HSE06 gives bismuth replacing selenium in rhombohedral NbCu3SeTe3 (space group No. 160) (site fraction 1/4) a computed widest gap near the Fermi level of 1.342 eV and a computed gap between filled and empty levels of 0.000 eV.
PBEsol predicts that monoclinic RuZr5 (space group No. 12) has a bulk modulus of 112 GPa.